DFT results

crystal; symmetry; system; theory; remark; result; experiment
OH-functionalized amorphous SiO₂ at 4.1 OH/nm²; -; "etch step (*O)SiF3 + HCOOH(g) → *OH + SiF3(OCHO)(g) (HCOOH breaking the last Si-O back bond; once the site has reacted with 2 HF), initial coordination shell of the reacting Si: 3 F at 1.56, 1.57 and 1.57 Å plus 1 O at 1.60 Å, scissile bond 1.60 Å, supercell area 1.45 nm²"; r2SCAN+rVV10; "one patch of a glass that a learned potential made; one site of one small amorphous model; the saddle covers only a later part of the step; the surface is metastable, as it has a lower form"; transition-state shift in the cell's outward dipole moment, referenced to the surface before the step -0.10 e Å; -
SiCl adsorbed on Si-terminated ZrSi2(021) (axes c < a < b); -; -; r2SCAN+rVV10//rev-vdW-DF2; the same calculation in rev-vdW-DF2 missed its lab check; formation energy E_f with respect to gaseous SiH₄, HCl and H₂ -1.76 eV; -
SrRh₂Ge₂; I4/mmm; at the r2SCAN equilibrium geometry; LAK; -; "(ρ₀λ)_a, constant mean free path 24.3 ×10⁻¹⁶ Ω m²; c-axis ρ₀λ figure of merit in the constant-mean-free-path approximation 16.7 ×10⁻¹⁶ Ω m²; resistivity × mean free path (constant MFP, based on direction-averaged conductivity) 21.1 ×10⁻¹⁶ Ω m²"; -
host O atom near the interface of a-HfO₂ on a-InGa₃Zn₂O₈; -; 5.8 Å into the amorphous HfO2 from interface 1, total charge +1, reaction: O-H → H on another O, sought towards the channel's middle; HSE06; "one path at one site in one model; an end point may not be fully relaxed; the reactants have a lower arrangement; not checked against measurements"; "ΔE‡ (forward) 0.37 eV; reaction energy ΔEr (EFS − EIS) 0.05 eV"; -
aqueous conversion of [CoF4(OH)(H2O)]²⁻ (octahedral, singlet) to [CoF4(OH)]²⁻ (trigonal bipyramidal, quintet); -; equation balanced using liquid H2O; ωB97M-V/SMD//B3LYP-D4 with 12 explicit outer waters and a learned potential's vibrations; "not checked against measurements; unsure by about 10 kJ/mol"; standard Gibbs free energy change at 25 °C 1.0 kJ mol⁻¹; -
clean (10-10) facet of GaN; -; ordered monolayer of the thiol C18H38S (R-SH → RS* + H*, R = octadecyl, H* on a surface anion), molecules packed at 3.04 per nm², 1 to a cell; rev-vdW-DF2; -; "total number of gauche linkages in the tails 0 per cell; average number of bonds anchoring the adsorbate to the surface 1 per molecule; length of the bond between the molecule's sulfur atom and the surface gallium atom 2.25 angstrom"; -
amorphous Ga-Zn mixed oxide with a molar Ga-to-Zn ratio of 1:5; -; "O atom (bonded to 4 Zn; 3.03 Å from the defect) at an O vacancy (charge 0; the missing O was bonded to 2 Ga and 1 Zn; nearest metals Ga at 1.4 Å, Ga at 1.6 Å, Zn at 1.7 Å, Zn at 3.3 Å and Zn at 3.4 Å)"; LAK on r2SCAN geometries; "such values missed their lab check; a learned potential made the glass"; NQCC C_Q for ¹⁷O 2.01 MHz; -
reaction Rh(C2H4)2(acac)(g) + 47/2 H2O2(g) → Rh(s) + 9 CO2(g) + 31 H2O(g); -; acac: acetylacetonate; ωB97M(2) with measured sublimation enthalpies; the same calculation in ωB97M-V missed its lab check; enthalpy change of the reaction at 298 K -78.67 eV; -
t-ZrO₂:Mg (P42/nmc) with 3.12% Mg on the cation sublattice and 1.56% charge-compensating V_O on the O sublattice; -; epitaxially strained to the (111) plane of the polar phase at -2% biaxial strain, in its own lowest-energy orientation, single Zr₃₁MgO₆₃ SQS; HSE06 on r2SCAN+rVV10 geometries; not checked against measurements; calculated energy band gap (counting any defect levels) 5.65 eV; -
polar Pca2₁ phase of Hf₀.₅Zr₀.₅O₂ with 3.12 cat.% Y and H on 1.56% of anion sites; -; unstressed, one Zr₁₆Hf₁₅YO₆₃H special quasi-random structure, single-domain, long axis labelled 1, positive 3 along the polarization relative to the fluorite parent phase; r2SCAN; not checked against measurements; "e33 -1.33 C/m2; e31 -1.78 C/m2; e32 -1.63 C/m2; e15 -0.27 C/m2; e24 0.66 C/m2"; -
Zn(acac) adsorbed on Co(0001); -; acac: acetylacetonate; rev-vdW-DF2; some starts fell apart, so it may be short-lived; "d_min(Zn–Co), adsorbate Zn to surface Co 2.48 angstrom; d_min(O–Co), adsorbate O to surface Co 2.11 angstrom; longest C–C bond in the adsorbed species 1.51 angstrom; longest Zn–O bond in the adsorbed species 2.17 angstrom; length of the C–O bond in the adsorbed state 1.29 angstrom"; -
reaction of gaseous TiCl₄ with 4 SiH₂Cl₂(g) to give solid TiSi₂, 2 SiCl₂(g) and 8 HCl(g); -; -; ωB97M-V with measured sublimation enthalpies and rev-vdW-DF2's formation energy of the solid; this method missed its lab check; enthalpy change of the reaction at 298 K 7.78 eV; -
ZrF₄; P2₁/c; -; rev-vdW-DF2; not checked against measurements; enthalpy of formation -3.84 eV per atom; ZrF4 (C2/c): formation enthalpy = -1912 kJ/mol
Al₂Ca; Fd-3m; Alᵢ; PBEsol; not checked against measurements; effective formation energy at 300 °C and exact stoichiometry 2.98 eV; -
fluorosilicate glass (SiOF) with 7 atomic percent fluorine (model composition Si₃₆F₈O₆₈); -; reaction Si-O + H2O → Si-OH + H-O of one molecule with one Si-O bond, one bond chosen as representative, 1.62 Å long, coordination 4 O at the attacked Si and 2 Si at the leaving O, angle at that O 135°; transition-state theory on r2SCAN+rVV10; "not checked against measurements; the glass is a bond-switching model; no tunnelling or back reaction"; log₁₀ A (pre-exponential factor A in s⁻¹, with zero-point correction, 900 °C) 11.7; -
Si-terminated (112) slab of tetragonal MoSi₂ with Ti substituted at one Si site 4.4 Å below the surface; -; -; BEEF-vdW on rescaled rev-vdW-DF2 geometries; the same calculation in rev-vdW-DF2 missed its lab check on pure metals; substitution energy of Ti for Si relative to bulk Ti and bulk Si 0.63 eV; -